Computed values

Crystal	Symmetry	Method	Remark	Result
InVSbO₆	C2/c	r2SCAN+U	-	elastic constant C46 4.6 GPa
orthorhombic barium disilicide	-	DFT (r2SCAN)	-	elastic constant C44 20.9 GPa; elastic constant C55 24.1 GPa; elastic constant C66 23.4 GPa
HoPtAl	Pnma	DFT (r2SCAN)	-	elastic constant C44 70.6 GPa; elastic constant C55 21.2 GPa; elastic constant C66 39.6 GPa
FeNiP4	P2/m	DFT (r2SCAN)	-	elastic constant C11 342 GPa; elastic constant C12 146 GPa; elastic constant C13 64.7 GPa; elastic constant C22 202 GPa; elastic constant C23 56.2 GPa; elastic constant C33 428 GPa
phase III sodium sulfate	-	DFT (r2SCAN)	-	elastic constant C44 27.1 GPa; elastic constant C55 29.6 GPa; elastic constant C66 15.6 GPa
La₆AsTe₃S₂	C2/m	r2SCAN+rVV10	-	elastic constant C44 56.1 GPa; elastic constant C55 55.9 GPa; elastic constant C66 39.4 GPa; elastic constant C15 -25.0 GPa; elastic constant C25 25.0 GPa; elastic constant C35 0.0 GPa
C10H14CoN8O2	P-1	r2SCAN+rVV10	-	elastic constant C11 27.8 GPa; elastic constant C12 12.9 GPa; elastic constant C13 13.5 GPa; elastic constant C22 49.1 GPa; elastic constant C23 11.3 GPa; elastic constant C33 26.7 GPa
In₅Sn₃	P4/mmm	DFT (r2SCAN)	elastically unstable	elastic constant C11 53.9 GPa; elastic constant C12 39.7 GPa; elastic constant C13 40.9 GPa; elastic constant C33 45.2 GPa; elastic constant C44 9.9 GPa; elastic constant C66 -1.5 GPa